Calculated properties

According to DFT-LDA, a (110)-oriented magnesium sulfate surface (I4_1/amd) (film 11.6 angstroms in thickness) (remark: doubtful: it includes the strain energy of another functional's geometry) has an E_surf of 0.64 J/m².
At the HISS level, the (11-20) surface of Ti2PdN (R-3m) (8.8 Å film) (remark: doubtful: it includes the strain energy of another functional's geometry) shows an E_surf of 2.11 J/m².
According to rev-vdW-DF2, the (010) surface of Ag2CdSiS3Te (Cm) (15.7 Å film) (remark: doubtful: it includes the strain energy of another functional's geometry) has an E_surf of 0.42 J/m².
At the GGA-PBEsol level, a (11-20)-oriented BeNaSb surface (P6_3/mmc) (film 8.3 angstroms in thickness) shows an E_surf of 0.78 J/m².